{"compound": "Ge(100)-(2×1):H, one H per surface dimer atom", "system": "reaction Ge-H* + TiCl4 → Ge-Cl* + TiHCl3 (ligand's swap with surface hydrogen), 1.28 nm² simulation cell", "method": "r²SCAN+rVV10", "ZPE(TS) − ZPE(adsorbed state) [eV]": -0.02, "ZPE correction to the transition state energy, referenced to the separated reactants [eV]": -0.01, "zero-point correction to E_ads before reaction [eV]": 0.01, "zero-point energy correction to the reaction energy from the separated reactants to the separated products [eV]": -0.04}